Computed values

Formula	Symmetry	System	Functional	Remark	Result
HfPt2Au(110) surface	P4/mmm, no. 123	12.2-Å-thick slab	hybrid DFT (HSE06)	-	density of electronic states g(E) within roughly 0.2 eV on either side of the Fermi level 0.281 states/eV per atom
TiAu2Cu	P4/mmm	(110) surface, 4.2 Å film	hybrid DFT (HSE06)	doubtful: it includes the strain energy of another functional's geometry	surface formation energy 1.31 J/m²
TiSn4S2Se8	P3m1, no. 156	phosphorus incorporated on the sulfur sublattice (site 2 of 2), substitution level 1/6	r2SCAN+D3(BJ)	-	lattice parameter a 3.755 angstrom; unit-cell parameter c 30.11 angstrom; average of the 3 shortest interatomic distances from the doping site 2.593 angstrom; per-atom volume change ΔV/V0 -1.180 %
Ca2BiAs	P4/mmm	(110) surface, 7.5 Å film	HSEsol	-	workfunction 3.98 eV
PbCd3Se2Te2	Cm, no. 8	phosphorus incorporated on the selenium sublattice (4-fold site), substitution level 1/8	DFT (r2SCAN)	doubtful	net spin magnetic moment per cell 0.333 μB; largest single-site spin moment (m_max) 0.056 μB
Ti3PdAl2(100) surface	Cmmm, no. 65	9.5-Å-thick slab	DFT (r2SCAN)	-	calculated band gap Eg 0.00 eV
Th3Sb4	I-43d, no. 220	tellurium incorporated on the antimony sublattice, substitution level 1/16	N12	doubtful	energy of substitution -0.41 eV
Y2InAlN4	Pm, no. 6	silicon incorporated on the aluminum sublattice, substitution level 1/4	hybrid DFT (HSE06)	doubtful: it includes the strain energy of another functional's geometry	energy of substitution 1.26 eV
Pd7Ag2	P-31m	(10-11) surface, 10.6 Å film	hybrid DFT (HSE06)	-	calculated band gap Eg 0.00 eV
CsNa2F3	Immm, no. 71	oxygen incorporated on the fluorine sublattice (6-fold site), substitution level 1/15	hybrid DFT (HSE06)	-	calculated energy gap between occupied and unoccupied states 3.529 eV; net spin magnetic moment per cell 1 μB; largest single-site spin moment (m_max) 0.903 μB
iridium(III) fluoride(11-20) surface	R-3c, no. 167	7.4-Å-thick slab	DFT (PBEsol)	-	conduction band minimum below the vacuum level 6.53 eV
Ge9C(100) surface	Imm2, no. 44	5.8-Å-thick slab	hybrid DFT (HSE06)	-	density of electronic states g(E) within roughly 0.2 eV on either side of the Fermi level 0.276 states/eV per atom